DFT results

(101)-oriented alpha-cristobalite SiO₂ with 4.9 Q3 Si-OH surface sites per nm², loss peak (mostly the O-H stretch of hydrogen-bonded OH bonded to Si) in the infrared difference spectrum (after less before, reacting groups only, field normal to the surface, 20 cm-1 line width) of the step O-HfCl3* + H2S → O-HfCl2(SH)* + HCl (earlier: HfCl4 binds at O-H and loses Cl as HCl), 1.6 nm² per periodic cell
functional: r2SCAN+rVV10
remark: not checked against measurements; the product may have lower forms
equivalent single-line IR intensity of the bleach (peak-height basis, per cell): 110 km/mol

amorphous InGaZnO₄ surface with 6.9 OH groups per nm², loss peak (mostly the O-H stretch of OH bonded to Ga) in the infrared difference spectrum (after less before, reacting groups only, field normal to the surface, 20 cm-1 line width) of the step O-H* + O-SiH3* → (O)2SiH2* + H2 (earlier: SiH3(NiPr2) binds at O-H and loses NiPr2 as HNiPr2), 1.2 nm² per periodic cell
functional: r2SCAN+rVV10
remark: not checked against measurements; one small patch, and a learned potential made the glass; the product may have lower forms
equivalent single-line IR intensity of the bleach (peak-height basis, per cell): 4.7 km/mol